Simulation summary

Compound  Symmetry  Functional  Result
Rh₃Ho₂Ge₅  Ibam  DFT (r2SCAN)  per-atom electron population of the occupied Ho(5d) states 2.1; mean energy of the filled holmium 5d states measured from the Fermi level -2.88 eV; per-atom electron population of the occupied Rh(4d) states 8.4; mean energy of the filled rhodium 4d states measured from the Fermi level -3.15 eV; per-atom electron population of the occupied Ge(4s) states 1.3; mean energy of the filled germanium 4s states measured from the Fermi level -9.26 eV
ZnScLa₄  P4/mmm  DFT (r2SCAN)  local magnetic moment on Sc -0.74 μ_B; local magnetic moment on Zn -0.08 μ_B
Ir₄Ti₃Mg  R-3m  DFT (r2SCAN)  Ti 3d partial density of states at the Fermi level per eV per Ti atom 1.01; Ir 5d partial density of states at the Fermi level per eV per Ir atom 0.56
TcHgF₆  C2/m  r²SCAN+rVV10  Tc-projected spin moment magnitude from a calculation with spin-orbit coupling 1.70 μ_B